{"formula": "ordered Ta₁.₅Nb₀.₅VN₃", "sg": "P321, #150", "case": "-0.8% biaxial strain parallel to (0001)", "xc": "PBE", "remark": "doubtful", "average DOS within approximately ±0.4 eV of the Fermi level [states/eV per atom]": 0.213}
{"formula": "M'-type TaYO₄", "xc": "PBE", "directional harmonic mean hole mass ⟨1/mh*⟩⁻¹ [m0]": 1.843}
{"formula": "MoCrC2", "sg": "P63/mmc", "case": "+0.5% biaxial strain in the (0001) plane", "xc": "PBEsol", "unit cell dimension a [Å]": 2.810, "c [Å]": 10.84, "crystallographic density Dx [g/cm³]": 7.703, "average nearest-neighbor distance ⟨dNN⟩ [Å]": 2.079, "shortest C nearest-neighbour distance [Å]": 2.043, "maximum distance from C to its first-shell neighbors [Å]": 2.189}
{"formula": "WMoS3Se", "sg": "P3m1", "case": "+3% uniaxial strain along [1-100]", "xc": "rev-vdW-DF2", "remark": "doubtful", "effective mass of electrons [m0]": 0.64}
{"formula": "AgCs₂SbI₆", "sg": "P4/mmm, #123", "xc": "PET-OMAD-S (machine-learned potential)", "mean atomic volume [Å³ per atom]": 42.1}
{"formula": "ordered W₀.₅Mo₀.₅S₂", "case": "two-dimensional crystal", "xc": "PBE", "computed electronic band gap [eV]": 1.82}
{"formula": "MoTiS₂Se₂", "sg": "P3m1, #156", "xc": "PBE+D3(BJ)", "crystallographic density Dx [g/cm³]": 5.335, "average nearest-neighbor distance ⟨dNN⟩ [Å]": 2.451, "unit cell dimension a [Å]": 3.286, "c [Å]": 12.18, "mean Ti-site bond distance (CN = 6) [Å]": 2.471}
{"formula": "CrInO₃", "sg": "Pna2₁, #33", "xc": "HSE03", "computed electronic band gap [eV]": 2.67}
{"formula": "VMg₂O₄", "sg": "Fd-3m, #227", "case": "AFM, alternating (001) planes", "xc": "r2SCAN", "remark": "doubtful: the average over energy may be far from the value at the Fermi level itself, and can even change the other way", "average DOS within approximately ±0.4 eV of the Fermi level [states/eV per atom]": 0.383}
{"formula": "CoFeO₂", "sg": "P3m1, #156", "case": "uniaxial strain ε = +0.75% along [0001]", "xc": "PBEsol", "remark": "doubtful", "mean transverse normal strain [%]": -0.296}
{"formula": "NiFe", "sg": "Pm-3m, #221", "experiment": "Fe0.5Ni0.5 (alloy, Fm-3m): saturation moment per atom = 1.56 μB (single crystal, 300 K, disordered, volume magnetization)", "xc": "PBE", "total magnetic moment per atom [μB per atom]": 1.76}
{"formula": "cubic BiLi₃", "case": "+1.2% biaxial strain parallel to (001)", "experiment": "unstrained BiLi3 (Fm-3m): band gap = 0.7 eV (thermal gap)", "xc": "PBE0@PBE", "computed electronic band gap [eV]": 1.37}
{"formula": "Sn₄C₃Ge", "sg": "P-4m2, #115", "xc": "r2SCAN", "mean atomic volume [Å³ per atom]": 18.8}
{"formula": "ordered Mg₀.₅Zn₀.₅O", "sg": "R3m, #160", "case": "under biaxial strain of +3% in the (0001) plane, other dimensions fixed", "xc": "rigid-ion Morse (force field)", "elastic strain energy [meV per atom]": 19.35, "direction-averaged in-plane stress σip (positive for tension) [GPa]": 8.123}
{"formula": "Ga₂S₂Te", "sg": "I4₁md, #109", "xc": "SevenNet-l3i5 (machine-learned potential)", "formation energy [eV atom⁻¹]": -0.57}
{"formula": "ordered MgSn₀.₅Si₀.₅O₃", "sg": "R3, #146", "xc": "HSEsol", "computed electronic band gap [eV]": 5.00}